Computed values

Ga-Zn-O in the amorphous phase (Ga:Zn at. ratio 1:5), Zn atom (bonded to 5 O; 3.81 Å from the defect) at an O vacancy holding one H (charge +1; as H on metal; the missing O was bonded to 1 Ga and 2 Zn; nearest metals Ga at 1.9 Å, Zn at 2.0 Å, Zn at 2.6 Å, Zn at 2.8 Å and Zn at 2.9 Å); HSE06 on r²SCAN geometries (remark: such values missed their lab check; a learned potential made the glass; includes a lasting rearrangement of the glass); C_Q(⁶⁷Zn): 17.7 MHz
In-Zn-O in the amorphous phase (In:Zn at. ratio 1:3), Zn atom (bonded to 5 O; to 4 O without the defect; 2.43 Å from the defect) at interstitial H (charge -1; as a hydroxyl; nearest metals Zn at 2.2 Å, Zn at 2.3 Å, Zn at 2.4 Å, Zn at 2.6 Å and In at 2.8 Å); HSE06 on r²SCAN geometries (remark: such values missed their lab check; a learned potential made the glass; it may ionize in a larger cell; metals trap two of the electrons, and in HSE06 such forms are almost never as stable as charge +1); C_Q(⁶⁷Zn): 14.9 MHz
In-Ga-Zn oxide (amorphous, 1:1:2 metal atomic ratio), Zn atom (bonded to 4 O; 2.50 Å from the defect) at interstitial H (charge +1; as a hydroxyl; nearest metals Zn at 2.5 Å, Zn at 2.6 Å, In at 2.7 Å, In at 2.8 Å and Ga at 2.9 Å); r²SCAN (remark: such values missed their lab check; a learned potential made the glass; includes a lasting rearrangement of the glass); C_Q(⁶⁷Zn): -20.9 MHz; asymmetry parameter of the nuclear quadrupole interaction: 0.75
amorphous InGaZnO4 of low density (5.53 g/cm³), Zn atom (bonded to 4 O at 1.89 to 2.04 Å), defect-free, quenched sample 6; r²SCAN with semicore states (remark: such values missed their lab check; a learned potential made the glass); C_Q(⁶⁷Zn): -29.6 MHz
In-Ga-Zn oxide (amorphous, 2:1:3 metal atomic ratio), Zn atom (bonded to 4 O; 3.52 Å from the defect) at an O vacancy holding one H (charge +1; as H on metal; the missing O was bonded to 2 In and 1 Zn; nearest metals Zn at 1.8 Å, In at 2.0 Å, In at 2.3 Å, In at 3.3 Å and Zn at 3.5 Å); LAK on r²SCAN geometries (remark: such values missed their lab check; a learned potential made the glass); C_Q(⁶⁷Zn): 24.1 MHz
In-Ga-Zn oxide (amorphous, 1:3:6 metal atomic ratio), Zn atom (bonded to 4 O at 1.92 to 2.12 Å), melt-quench model no. 3, without defects; r²SCAN (remark: such values missed their lab check; a learned potential made the glass); C_Q(⁶⁷Zn): 27.6 MHz; asymmetry parameter of the nuclear quadrupole interaction: 0.56
In-Ga-Zn oxide (amorphous, 3:1:2 metal atomic ratio), Zn atom (bonded to 4 O; 3.36 Å from the defect) at an O vacancy holding one H (charge +1; as H on metal; the missing O was bonded to 3 In; nearest metals In at 2.1 Å, In at 2.2 Å, In at 2.6 Å, Zn at 3.3 Å and Zn at 3.5 Å); r²SCAN (remark: such values missed their lab check; a learned potential made the glass); C_Q(⁶⁷Zn): 24.9 MHz; asymmetry parameter of the nuclear quadrupole interaction: 0.75
amorphous In-Ga-Zn oxide (In:Ga:Zn = 1:3:2), Zn atom (bonded to 4 O; 2.37 Å from the defect) at an O vacancy holding one H (charge -1; as H on metal; the missing O was bonded to 2 In and 1 Ga; nearest metals In at 1.4 Å, In at 1.8 Å, Ga at 2.3 Å, Zn at 3.4 Å and Zn at 3.4 Å); LAK on r²SCAN geometries (remark: such values missed their lab check; a learned potential made the glass; metals trap two of the electrons, and in HSE06 such forms are almost never as stable as charge +1); C_Q(⁶⁷Zn): 27.1 MHz
In-Ga-Zn oxide (amorphous, 1:2:1 metal atomic ratio), Zn atom (bonded to 5 O; 3.94 Å from the defect) at interstitial H (charge -1; as a hydroxyl; nearest metals Zn at 2.4 Å, Ga at 2.5 Å, Zn at 2.6 Å, Ga at 2.7 Å and Zn at 2.7 Å); r²SCAN (remark: such values missed their lab check; a learned potential made the glass; it may ionize in a larger cell; metals trap two of the electrons, and in HSE06 such forms are almost never as stable as charge +1); C_Q(⁶⁷Zn): 17.4 MHz; asymmetry parameter of the nuclear quadrupole interaction: 0.24
amorphous In-Ga-Zn oxide (In:Ga:Zn = 5:1:6), Zn atom (bonded to 4 O; 3.49 Å from the defect) at an O vacancy holding one H (charge +1; as H on metal; the missing O was bonded to 3 In; nearest metals In at 2.1 Å, In at 2.3 Å, In at 2.6 Å, In at 2.9 Å and In at 3.3 Å); LAK on r²SCAN geometries (remark: such values missed their lab check; a learned potential made the glass); C_Q(⁶⁷Zn): -12.4 MHz
In-Zn-O in the amorphous phase (In:Zn at. ratio 1:2), Zn atom (bonded to 5 O; 3.81 Å from the defect) at an O vacancy (charge +2; the missing O was bonded to 3 In and 2 Zn; nearest metals Zn at 2.2 Å, In at 2.4 Å, In at 2.4 Å, Zn at 2.4 Å and In at 2.6 Å); r²SCAN (remark: such values missed their lab check; a learned potential made the glass; the sign means little, as η is near 1); C_Q(⁶⁷Zn): -30.0 MHz; asymmetry parameter of the nuclear quadrupole interaction: 0.93
In-Zn-O in the amorphous phase (In:Zn at. ratio 1:5), Zn atom (bonded to 4 O; 3.89 Å from the defect) at an O vacancy holding two H (charge +2; as one H on metal and a hydroxyl; the missing O was bonded to 3 In; nearest metals In at 2.1 Å, In at 2.2 Å, In at 2.9 Å, Zn at 3.5 Å and In at 3.6 Å); r²SCAN (remark: such values missed their lab check; a learned potential made the glass); C_Q(⁶⁷Zn): 22.7 MHz; asymmetry parameter of the nuclear quadrupole interaction: 0.72